DFT-r2SCAN predicts that an extra Ni atom in amorphous InGaZnO4 (charge +3, mean over cells) (remark: a learned potential made the glass; an electronic state is unsure; charge or spin leaves the guest in some cells) has a Bader charge of Ni at the transition state of migration of 1.25 e, a saddle-point net spin moment for migration of 3 μB, a shortest interatomic distance to Ni at the migration transition state of 1.85 Å and a network deformation energy of the glass in the activated state of the diffusion hop of 5.01 eV.

DFT-r2SCAN gives Ni hopping between interstitial positions in titanium monosilicide (TiSi) (Pnma) (setting with b shortest and a longest) a Bader charge on Ni in the most stable configuration of -1.02 e, a m_Ni, lowest-energy state of 0 μB, a relaxation volume in the lowest-energy state of 13.5 Å^3, a d_min(Ni-Ti) in the lowest-energy configuration of 2.26 Å and a d_min(Ni-Si) in the lowest-energy configuration of 2.30 Å.

DFT-r2SCAN predicts that Ni_i in amorphous GeS2 (q = +1, average of the lowest-energy sites of the cells) (remark: a learned potential made the glass; the guest binds to a flaw of the glass in some cells; charge or spin leaves the guest in some cells) has an electrons lost by Ni according to Bader charge analysis of 0.71 e and a spin moment of the whole cell (N↑ − N↓) of 1 μB.

DFT-r2SCAN predicts that Ni diffusion by exchange with a vacancy in osmium (Os) (P63/mmc) (substituting for Os, as a complex with a vacant Os site) has a q_Bader(Ni) at the transition state of 0.09 e, a local magnetic moment on Ni in the transition state of 0 μB, a relaxation volume ΔV_rel at the transition state of -4.4 Å^3 and a minimum Ni-Os distance at the transition state of 2.42 Å.

DFT-r2SCAN gives cleavage through a sheet of Ni on Cu sites in the (100) plane of Cu (Fm-3m) (3.92 Ni per nm² or 1 per 4 primitive cells of the plane, neutral cell, cut between atomic planes 1.79 Å apart, with Ni in the crystal before cleaving) a QTAIM atomic charge q(Ni) of -0.08 e and a d_min(Ni-Cu) of 2.513 Å.

r2SCAN on r2SCAN+rVV10 geometries gives a surface Ni atom (bonded to 4 Si, and to C and Al of the adsorbate; 0.3 Å above the adsorbate-free surface's top heavy atom) beside intact adsorbed AlMe2(OiPr) on clean (010)-oriented NiSi surface (Pnma convention, b shorter than a and c) (at a coverage of 0.44/nm²) (remark: the thin slab distorts; the surface is metastable, as it has a lower form; at best metastable, as a reacted form is lower) a net Bader charge of the nickel atom in the ground state of -0.32 e and a Q_Bader of Ni (final state, incl. core-hole charge) of 0.05 e.

DFT-r2SCAN predicts that an extra Ni atom in amorphous Si4O5N2 (charge +2, mean over cells' lowest sites) (remark: a learned potential made the glass) has an electrons lost by Ni according to Bader charge analysis of 1.09 e and a spin moment of the whole cell (N↑ − N↓) of 2 μB.

DFT-r2SCAN gives Ni diffusion by exchange with a vacancy in rhodium silicide (RhSi) (Pnma) (replacing rhodium, paired with a rhodium vacancy, b the shortest and c the longest axis) a Bader charge on Ni in the most stable configuration of -0.19 e, a m_Ni, lowest-energy state of 0 μB, a relaxation volume in the lowest-energy state of -8.4 Å^3, a d_min(Ni-Si) in the lowest-energy configuration of 2.36 Å and a d_min(Ni-Rh) in the lowest-energy configuration of 2.78 Å.

DFT-r2SCAN predicts that Ni diffusion by exchange with a vacancy in Sc-Al compound ScAl (Pm-3m) (substituting for Al, as a complex with a vacant Al site) has a Bader charge on Ni in the most stable configuration of -1.81 e, a m_Ni, lowest-energy state of 0.53 μB, a relaxation volume in the lowest-energy state of -10.3 Å^3, a d_min(Ni-Sc) in the lowest-energy configuration of 2.73 Å and a d_min(Ni-Al) in the lowest-energy configuration of 3.14 Å.

DFT-r2SCAN gives Ni on N's site in NbN (P-6m2) a QTAIM atomic charge q(Ni) of -0.82 e, a magnetic moment on the Ni atom of 0 μB, a relaxation volume of 9.3 Å^3, a d_min(Ni-Nb) of 2.33 Å and a d_min(Ni-N) of 2.92 Å.